First-principles data

Crystal	Space group	System	observed	Functional	Remark	Result
TlCaI3	Pnma	-	-	r2SCAN+rVV10	without LO-TO splitting	highest Γ-point phonon frequency 220 1/cm
Ca2Pd3Ge	R-3m	-	-	DFT-r2SCAN	-	net magnetic moment μ 0.0 μB per atom
C16 Zr2Ni	-	-	density = 7.234 g/cm³ (single crystal, 293 K)	DFT-r2SCAN	-	crystallographic density Dx 7.29 g/cm³; energy relative to competing phases -1 meV per atom; E_coh per atom 5.65 eV atom⁻¹; electronic DOS g(EF) 0.94 per eV per atom
TlScF4	C2/c	-	-	DD-r2SCANH with spin-orbit coupling	-	calculated band gap 6.7 eV
ScRh3B2	P6/mmm	-	-	DFT-r2SCAN	-	E_f -0.7 eV atom⁻¹
BaTa2O6	P4/mmm	-	BaTa2O6 (tetragonal, P4/mbm): band gap = 3.8 eV	DFT-HSE06	-	calculated min. direct gap 4.02 eV
crystal of GaSb with beryllium doping of 10^20.37 per cm³, thermally annealed at 400 °C following 700 °C growth at anion share 1 under hydrogen at 10^−1 bar	-	-	-	our DFT code (r2SCAN)	-	decimal logarithm of the hole number density per cubic centimetre 20.37; acceptor depth 0.00997 eV; chemical potential excess over saturation -0.216 eV
GaZrCl	P4/nmm	-	-	r2SCAN+rVV10	-	E_f -1.1 eV atom⁻¹
LaThN2	I41/amd	(001) slab	-	DFT-r2SCAN	-	E_vac − EF 2.1 eV
MoS2 containing 10^20.3 Nb atoms/cm³, grown at 700 °C and anion richness 0.7 (0 = anion-poor, 1 = anion-rich)	-	-	-	HSE06 defect energies with mass action	-	decimal logarithm of the hole number density per cubic centimetre 19.54; log₁₀ of the solute saturation concentration in cm⁻³ 20.38; chemical potential excess over saturation -0.0844 eV
Pb2TeI2	P-3m1	(0001) slab	-	band alignment in G0W0 (on r2SCAN's bands)	-	IP (G0W0, most stable surface) 6.65 eV; G0W0 electron affinity 4.43 eV
HfO2: monoclinic HfO2 with 1 O and 2 Ta added, and 2 Hf removed, in charge state +1, structure 02d755	-	-	-	our DFT code (PBEsol)	-	energy change from the start 0.05 eV
TeOBr2	P21/m	-	-	r2SCAN+rVV10	-	calculated min. direct gap 2.31 eV
Cu2TiGeS4	Cm	-	-	DFT-r2SCAN	-	net magnetic moment μ 0.0 μB per atom
TlCu3Se2	C2/m	element: Cu, temperature: 600, vacancies: 0	-	PET-MAD corrected by r2SCAN, by classical dynamics	the mean slope of a curved Arrhenius plot	activation energy for Cu diffusion in the perfect crystal from MD with a DFT-corrected potential 0.49 eV
CsCl-type RhIn	-	(221) slab	-	r2SCAN+rVV10	-	surface energy 1.8 J/m^2
Nd2NiPd	Pnma	-	-	DFT-r2SCAN	-	cell volume per atom 23 Å^3/atom
SrPtCd	Pnma	(100) slab	-	DFT-PBE	-	surface energy 0.7 J/m^2
ThCo2GaGe	I4mm	-	-	DFT-r2SCAN	-	cell volume per atom 17 Å^3/atom
TaO(AsO4)	P4/n	-	-	r2SCAN+rVV10	-	net magnetic moment μ 0.0 μB per atom
Sr3Sn4Se7	Cm	-	-	r2SCAN+rVV10	-	calculated min. direct gap 0.86 eV
Lu2BeO4	Pnma	ion: Sb3+	-	r2SCAN with spin-orbit coupling, ΔSCF scaled to measurement	-	A-band (¹S_0 → ³P_1) absorption energy EA of trivalent antimony 3.72 eV; Sb³⁺ emission band position 2.02 eV
Na3TaO4	C2/c	-	-	DFT-r2SCAN	-	cell volume per atom 12 Å^3/atom
MoS3Cl	C2	(011) slab	-	r2SCAN+D4	-	surface energy 0.2 J/m^2
Sr7Ni5Ga2O20	C2	-	-	DFT-r2SCAN	-	calculated band gap 1.2 eV
GaN: GaN with 1 C and 1 Mg added, and 2 Ga and 1 N removed, in charge state −2, structure 14e34b	-	-	-	our DFT code (PBEsol)	-	energy change from the start 1.06 eV
thortveitite-type Ca2As2O7	-	-	-	DD-r2SCANH with spin-orbit coupling	-	calculated band gap 7.8 eV
Y2O2S	Amm2	-	-	DFT-r2SCAN	-	net magnetic moment μ 0.0 μB per atom
fourfold vacancy beside Mg in ZrO2 at Δμ(O) = −3 eV	-	-	-	VASP (PBEsol, Makov-Payne)	-	energy depth of the first captured electron 0.743 eV; lattice relaxation energy for the first electron 0.945 eV; effective Hubbard U of the defect 0.346 eV
K2PdH6	Fm-3m	-	-	r2SCAN+rVV10	-	crystallographic density Dx 2.42 g/cm³; energy relative to competing phases -25 meV per atom; E_coh per atom 2.55 eV atom⁻¹
NaAlS2	P3m1	-	-	r2SCAN+rVV10	-	cell volume per atom 21 Å^3/atom
Ni9Cd2B9	Cmcm	-	-	DFT-r2SCAN	-	crystallographic density Dx 7.72 g/cm³; energy relative to competing phases 26 meV per atom; E_coh per atom 5.18 eV atom⁻¹; electronic DOS g(EF) 0.30 per eV per atom